## gas-phase reaction ZnMe(NiPr2) → ZnHMe + iPrN=CMe2
ωB97M(2)//PBE0-D3(BJ) results
remark: not checked against measurements
activation enthalpy at 298 K (one step): 166.3 kJ/mol

## gas-phase abstraction from SiHF3 by atomic hydrogen to form SiF3 and H2
PBE0-D3(BJ)//ωB97X-D3(BJ) results
remark: the same calculation in ωB97M-V missed its lab check on activation energies
activation enthalpy at 298 K (from separated reactants, doublet path): 13.9 kJ/mol

## gas-phase reaction InH2(NEtMe) → InH + HNEtMe
ωB97M(2)//PBE0-D3(BJ) results
remark: not checked against measurements
activation enthalpy at 298 K (one step): 199.1 kJ/mol

## gas-phase reaction Nb(OtBu)5 → Nb(OH)(OtBu)4 + Me2C=CH2
PBE0-D3(BJ)//ωB97M-V results
remark: not checked against measurements
activation enthalpy at 298 K (one step): 200.2 kJ/mol

## the gas-phase oxidative addition CuI + HCl → CuHClI
r2SCAN-D4//ωB97X-D3(BJ) results
remark: the same calculation in ωB97M-V missed its lab check on activation energies
activation enthalpy at 298 K (from separated reactants, triplet path): 163.8 kJ/mol

## gas-phase reaction Mo(acac)3 → Mo(acac)2(CH3) + CH3C(O)CHCO, acac: acetylacetonate
rev-vdW-DF2//PBE0-D3(BJ) results
remark: the same calculation in ωB97M-V missed its lab check on main-group barriers; the saddle lies below the separated products; a bond opens before this saddle, over an unknown barrier
activation enthalpy at 298 K (one step): 222.0 kJ/mol

## the gas-phase silylation AlCl3 + SiH2Cl2 → Al(SiHCl2)Cl2 + HCl
PBE0-D3(BJ)//ωB97X-D3(BJ) results
remark: not checked against measurements
activation enthalpy at 298 K (from separated reactants, singlet path): 139.0 kJ/mol

## the gas-phase reaction SiMe3(OMe) + HF → SiMe3F + MeOH
PBE0-D3(BJ) results
remark: not checked against measurements; the barrier from the reactants' complex may be much higher
activation enthalpy at 298 K (one step, from separated reactants): 67.5 kJ/mol
activation entropy at 298 K and 1 bar (one step, from separated reactants): -151 J/(mol K)